DFT results

## isolated Ag adatom on Zn(0001)
r2SCAN+rVV10 results
distance to the nearest Zn atom (at its lowest site): 2.60 Å
height above the clean surface's outermost atom (at its lowest site): 2.22 Å
Bader charge (at its lowest site): -0.17 e
magnitude of its Hirshfeld spin moment (at its lowest site): 0.00 μB
energy in the hcp hollow less that in the fcc hollow: 0.005 eV